Computed values

1. Mg₃S₂Se [No. 71]: DFT-LDA volume 17.8 Å3/atom
2. Ba₅Sr₂ [No. 166]: SevenNet-0 (machine-learned potential) volume 57.0 Å3/atom